{"compound": "MgHg2S2Se", "space_group": "P3m1", "system": "(11-20) surface, 8.4 Å film", "method": "DFT-PBEsol", "ionisation energy [eV]": 5.8}
{"compound": "LaH₂F (112̄0) surface", "space_group": "P6/mmm, No. 191", "system": "4.1 Å film", "method": "PBE+D3(BJ)", "EA [eV]": 1.7}
{"compound": "SnGeSe2", "space_group": "Pmc21", "system": "sheet, 1 layer", "method": "rev-vdW-DF2", "remark": "doubtful", "EA [eV]": 3.9}
{"compound": "Bi", "system": "thin film exposing the (0001) face, about 8 Å thick, with Sb for the outermost Bi", "method": "DFT-PBEsol", "remark": "doubtful", "electron work function [eV]": 4.7}
{"compound": "GeCr₂SiTe₆", "space_group": "R3, No. 146", "system": "ultrathin sheet, 2 layers", "method": "r²SCAN+rVV10", "maximum spin magnetic moment on a single atom [μ_B]": 3.137}
{"compound": "Ti₄Al₃Si₅ (titanium aluminum silicide)", "space_group": "Cm, No. 8", "method": "AM05", "remark": "doubtful: it includes the strain energy of another functional's geometry", "TiSi₂–TiAl₂ mixing energy (Cmcm endmembers as reference) [meV atom⁻¹]": -6.265}
{"compound": "InGaS₃ (indium gallium sulfide)", "space_group": "R32, No. 155", "system": "(101̄0)-oriented surface, 7.4 Å film", "method": "DFT-PBEsol", "ionisation energy [eV]": 6.3}
{"compound": "Zr₂GeSiO₈", "space_group": "I4̄, No. 82", "method": "RPBE", "remark": "doubtful: it includes the strain energy of another functional's geometry", "heat of formation [eV atom⁻¹]": -2.5}
{"compound": "CuPt-ordered InGaSb2", "space_group": "R3m", "method": "DFT-PBE", "mean atomic volume [A^3/atom]": 33}
{"compound": "InAlO₃ (indium aluminum oxide)", "space_group": "C2/m, No. 12", "method": "DFT-PBE", "heat of formation [eV atom⁻¹]": -2.2}
{"compound": "SiGe", "space_group": "P3m1", "system": "(11-20) surface, 4.0 Å film, hydrogen-capped", "method": "RPBE", "ionisation energy [eV]": 5.0}
{"compound": "NiCu₂Al intermetallic", "space_group": "R3̄m, No. 166", "system": "(112̄0)-oriented surface, 7.8 Å film", "method": "DFT-PBEsol", "electron work function [eV]": 4.5}